Calculated properties

YBi2O4Br (P4/mmm); r2SCAN+rVV10; shear modulus: 45 GPa; Young's modulus: 114 GPa
La3Sc (Pm-3m); r2SCAN+rVV10; shear modulus: 20 GPa; Young's modulus: 50 GPa
Tb2PdGe2 (C2/m); r2SCAN+rVV10; shear modulus: 57 GPa; Young's modulus: 144 GPa
TlSnTe2 (P-3m1); r2SCAN+rVV10; shear modulus: 15 GPa; Young's modulus: 40 GPa
Mg8NbPd40Sb7 (I4/mmm); DFT (r2SCAN); shear modulus: 49 GPa; Young's modulus: 132 GPa
Ti3V2Ge3 (P63/mcm); DFT (r2SCAN); shear modulus: 91 GPa; Young's modulus: 225 GPa
Ti3Ta2C4 (C2/m); DFT (PBEsol); shear modulus: 163 GPa; Young's modulus: 398 GPa
YCoSn (Pnma); DFT (r2SCAN); shear modulus: 51 GPa; Young's modulus: 126 GPa
Zn4B6O13 (I-43m); DFT (r2SCAN); shear modulus: 95 GPa; Young's modulus: 247 GPa
SrPb2Cl6 (Pnma); DFT (r2SCAN); shear modulus: 12 GPa; Young's modulus: 31 GPa
Co6Ga5Ge (Cmmm); DFT (r2SCAN); shear modulus: 87 GPa; Young's modulus: 226 GPa
Zr3SnC (Cmcm); DFT (r2SCAN); shear modulus: 77 GPa; Young's modulus: 194 GPa
Li2HfWO6 (R3); DFT (r2SCAN); shear modulus: 87 GPa; Young's modulus: 213 GPa
YPdAu2 (Pmmn); DFT (r2SCAN); shear modulus: 41 GPa; Young's modulus: 111 GPa
La3TiBi5 (P63/mcm); r2SCAN+rVV10; shear modulus: 33 GPa; Young's modulus: 83 GPa
CaMg4Au2 (P42/mnm); DFT (r2SCAN); shear modulus: 21 GPa; Young's modulus: 56 GPa